DFT results

monoclinic ZrO2 (P21/c, monoclinic), selenium-on-oxygen substitution, oxygen site having 4 zirconium neighbours, mean distance 2.21 Å, excess of spin-up over spin-down worth 1 μB at charge +5 and 0 μB at charge +4 by DD-r2SCAN (remark: it has rearranged away from the named sites; one charge is never the lowest (negative U); an unsure charge correction; such values missed their lab check) → vertical PL energy, conduction band electron captured by the defect at q = +5 4.47 eV